Calculated properties

At the LAK on r2SCAN geometries level, a metal with a share of the trapped electrons at interstitial H (charge -1; with two electrons trapped on metals) in a-InGaZnO (In:Ga:Zn = 1:4:1) (remark: such values missed their lab check; a learned potential made the glass; some sites may ionize in a larger cell; most sites include a lasting rearrangement of the glass; most sites are probably less stable than at charge +1) shows a size of the quadrupole coupling C_Q of ⁷¹Ga (mean over 17 sites where that is Ga) of 23.5 MHz, a size of the quadrupole coupling C_Q of ⁷¹Ga (lowest of 17 sites where that is Ga) of 9.0 MHz, a size of the quadrupole coupling C_Q of ⁷¹Ga (highest of 17 sites where that is Ga) of 34.8 MHz and a scatter (1σ) of the size of the quadrupole coupling C_Q of ⁷¹Ga (over 17 sites where that is Ga) of 7.5 MHz. At the DFT (r2SCAN) level, a metal with a share of the trapped electrons at an O vacancy (charge 0) in a-InGaZnO (In:Ga:Zn = 4:1:1) (remark: such values missed their lab check; a learned potential made the glass; some sites aren't minima in HSE06) shows a size of the quadrupole coupling C_Q of ⁷¹Ga (mean over 8 sites where that is Ga) of 16.3 MHz, a size of the quadrupole coupling C_Q of ⁷¹Ga (lowest of 8 sites where that is Ga) of 9.7 MHz, a size of the quadrupole coupling C_Q of ⁷¹Ga (highest of 8 sites where that is Ga) of 22.2 MHz and a scatter (1σ) of the size of the quadrupole coupling C_Q of ⁷¹Ga (over 8 sites where that is Ga) of 4.3 MHz. At the LAK on r2SCAN geometries level, the nearest metal to an H on metal at an O vacancy holding one H (charge +1) in low-density non-crystalline InGaZnO4 (mass density 4.75 g/cm³) (remark: such values missed their lab check; a learned potential made the glass; some sites include a lasting rearrangement of the glass) shows a size of the quadrupole coupling C_Q of ⁷¹Ga (mean over 13 sites where that is Ga) of 16.6 MHz, a size of the quadrupole coupling C_Q of ⁷¹Ga (lowest of 13 sites where that is Ga) of 8.1 MHz, a size of the quadrupole coupling C_Q of ⁷¹Ga (highest of 13 sites where that is Ga) of 22.1 MHz and a scatter (1σ) of the size of the quadrupole coupling C_Q of ⁷¹Ga (over 13 sites where that is Ga) of 4.0 MHz.